DFT results

Within DFT-r2SCAN, SrTeWO₆ [P3] (remark: doubtful: two programs disagree under PBEsol) is found to have a directionally averaged hole effective mass (harmonic mean) of 5.457 m0.
Within DFT-PBEsol, PtSn3S6Se2 [C2] is found to have a directionally averaged hole effective mass (harmonic mean) of 0.913 m0.
Within BEEF-vdW, RbClF₆ [R3̄m] (remark: doubtful) is found to have a directionally averaged hole effective mass (harmonic mean) of 5.616 m0.
Within DFT-PBEsol, GaAl₃B₂N₆ [P3m1] (pressure: 10 GPa) is found to have a directionally averaged hole effective mass (harmonic mean) of 0.860 m0.
Within r2SCAN+D3(BJ), C₈H₁₈As₂O₄ [C2/m] (pressure: 4 GPa) (remark: doubtful) is found to have a directionally averaged hole effective mass (harmonic mean) of 3.331 m0.
Within DFT-r2SCAN, Li₂CdGeS₃Se [Cm] (remark: doubtful: two programs disagree under PBEsol) is found to have a directionally averaged hole effective mass (harmonic mean) of 1.477 m0.
SiH₃F₂NOS [P1̄] (pressure: 0.5 GPa) was studied in r2SCAN+D3(BJ) (remark: doubtful), where its directionally averaged hole effective mass (harmonic mean) equals 3.383 m0.
CH₇F₅N₆O₂S [P1̄] (pressure: 3 GPa) was studied in HSE06+D3(BJ) (remark: doubtful), where its directionally averaged hole effective mass (harmonic mean) equals 7.677 m0.
Within GLLB-SC, 2H-AgAlO₂ (+4.5% shear deformation between [0001] and [112̄0]) (remark: doubtful) is found to have a directionally averaged hole effective mass (harmonic mean) of 6.534 m0.
Ag₂POF₅ [Imm2] was studied in SOGGA (remark: doubtful), where its directionally averaged hole effective mass (harmonic mean) equals 7.408 m0.
Within DFT-r2SCAN, Mg₃CdO₄ [R3̄m] (remark: doubtful) is found to have a directionally averaged hole effective mass (harmonic mean) of 1.037 m0.
Within mBJ, Y₂SiCrO₈ [I4̄] (remark: doubtful) is found to have a directionally averaged hole effective mass (harmonic mean) of 5.057 m0.
La₂TaNbN₄O₂ [Pm] (lattice parameters set to Y₂TaNbN₄O₂ values) was studied in HLE16 (remark: doubtful), where its directionally averaged hole effective mass (harmonic mean) equals 1.958 m0.
H₂Mn₂O₃ [P3̄m1] was studied in r2SCAN+rVV10 (remark: not the ground state; doubtful), where its directionally averaged hole effective mass (harmonic mean) equals 1.470 m0.
C₈H₁₆N₂O₈S₂ [P1̄] (-1.5% [001] uniaxial strain) was studied in rVV10 (remark: doubtful: the cell isn't fully relaxed), where its directionally averaged hole effective mass (harmonic mean) equals 7.945 m0, its strain energy per atom equals 0.114 meV/atom and its tension-positive uniaxial stress equals -0.215 GPa.
C₆H₁₈AlCl₃N₂ [Pnma] (+2% strain along the [100] axis, no transverse cell relaxation) was studied in rVV10 (remark: doubtful), where its directionally averaged hole effective mass (harmonic mean) equals 3.026 m0.